Task: estimate the GGA-PBEsol result for the (001) surface of KInGe2O6 (C2/c) (5.4 Å film).
Answer: ionization potential 6.0 eV

Task: estimate the HSE result for the (11-20) surface of Na2LiCoH6 (P-3m1) (7.5 Å film).
Answer: ionization potential 6.1 eV

Task: estimate the r²SCAN result for an ordered Cd0.6Zn0.4S(100) slab (C2) (d_slab = 8.9 Å).
Answer: ionization potential 6.3 eV

Q: What does r²SCAN give for a Bi2O6U(11-20) slab (P-3m1) (d_slab = 5.8 Å)?
A: The ionization potential is 5.5 eV.

Task: estimate the GGA-PBEsol result for the (100) surface of Mg2Cd3S3Se2 (Imm2) (6.2 Å film).
Answer: ionization potential 5.6 eV

Task: estimate the r²SCAN result for an Al2In3NP4(010) slab (Cm) (d_slab = 3.9 Å).
Answer: ionization potential 5.9 eV

Task: estimate the SCAN+rVV10 result for an ultrathin sheet of Pt3S9SeSn2 (Cm) (layer count 2) (remark: doubtful).
Answer: ionization potential 6.2 eV

Q: What does r2SCAN+rVV10 give for a sheet of GeSiS3 (P21/c) (1 layer)?
A: The ionization potential is 6.1 eV.

Task: estimate the r2SCAN+D4 result for an ultrathin sheet of AgCNO (P21/m) (layer count 3).
Answer: ionization potential 7.6 eV

Q: What does HISS give for a slab model of the (100) surface of CuLi5O4 (≈10-Å-thick layer with the outermost Li substituted by K, indices in the ordered crystal's lattice basis)?
A: The ionization potential is 1.9 eV.

Q: What does HSE give for an AcO6ScTe(11-20) slab (P312) (d_slab = 5.4 Å)?
A: The ionization potential is 7.6 eV.

Task: estimate the MS-PBEl result for the (100) surface of KNa4I5 (I4/mmm) (9.3 Å film).
Answer: ionization potential 5.6 eV

Task: estimate the HSE result for carbon on the hydrogen site in a sheet of ClHLu (1 out of 8) (remark: doubtful: the run may have ended in a false, metastable or unconverged electronic or spin state).
Answer: ionization potential 4.0 eV

Q: What does GGA-PBEsol give for a slab model of the (110) surface of Ga2NP (≈9-Å-thick layer with the outermost P substituted by As, indices in the ordered crystal's lattice basis)?
A: The ionization potential is 5.3 eV.

Q: What does r2SCAN+D3(BJ)-ATM give for an ultrathin sheet of MoS3SeW (Pmc21) (1L nanosheet) (remark: doubtful)?
A: The ionization potential is 6.1 eV.

Q: What does r²SCAN give for a Hg2MgSSe2(010) slab (Cmc21) (d_slab = 10.9 Å)?
A: The ionization potential is 5.9 eV.

Q: What does WC give for an AlGaInP3(010) slab (Cc) (d_slab = 5.9 Å)?
A: The ionization potential is 5.2 eV.

Task: estimate the WC result for a Ba2BiHgSb(100) slab (Cmc21) (d_slab = 4.9 Å).
Answer: ionization potential 2.6 eV

Q: What does rVV10 give for an ultrathin sheet of Cl2CoO8 (R-3) (layer count 2)?
A: The ionization potential is 7.4 eV.

Q: What does GGA-PBEsol give for an ultrathin sheet of ordered Sb2S0.5Te2.5 (Cm) (layer count 3) (remark: doubtful)?
A: The ionization potential is 4.4 eV.

Q: What does r2SCAN+SOC give for a (11-20) slab of cesium hexafluoroiodate(V) (CsIF6) (R-3) (d_slab = 12.2 Å)?
A: The ionization potential is 7.7 eV.

Task: estimate the SCAN+rVV10 result for a KNa2P(110) slab (Fm-3m) (d_slab = 7.6 Å).
Answer: ionization potential 3.2 eV

Q: What does GGA-PBEsol give for an AsCa2MgP(010) slab (Cmc21) (d_slab = 7.9 Å)?
A: The ionization potential is 3.4 eV.

Task: estimate the r2SCAN+D3(BJ)-ATM+SOC result for a CaF6GaLi(11-20) slab (P312) (d_slab = 7.6 Å).
Answer: ionization potential 8.8 eV

Task: estimate the N12-SX result for a Rb2Se2Te(110) slab (Cmc21) (d_slab = 12.7 Å).
Answer: ionization potential 4.3 eV

Q: What does HLE17 give for an ultrathin sheet of Pt2Se4Te2Zr (Cm) (1L nanosheet) (remark: doubtful)?
A: The ionization potential is 6.2 eV.

Task: estimate the HSEsol result for a (11-20) film of ScInS2 (about 7 Å thick (on the ordered crystal's own axes), with O for the outermost S).
Answer: ionization potential 4.8 eV

Task: estimate the HISS result for a N3ScY2(010) slab (Immm) (d_slab = 4.8 Å).
Answer: ionization potential 3.8 eV

Q: What does r²SCAN give for an As3Ga4InSb2(11-20) slab (R3m) (d_slab = 8.4 Å)?
A: The ionization potential is 5.0 eV.

Task: estimate the HSE result for an AsCd4ISe2(100) slab (I-42m) (d_slab = 12.4 Å).
Answer: ionization potential 5.5 eV

Task: estimate the HSE result for a BeCdSe2(110) slab (Pmc21) (d_slab = 13.5 Å).
Answer: ionization potential 6.2 eV

Task: estimate the HSE result for the (100) surface of Hg4ZnSe2Te3 (Imm2) (6.6 Å film).
Answer: ionization potential 5.4 eV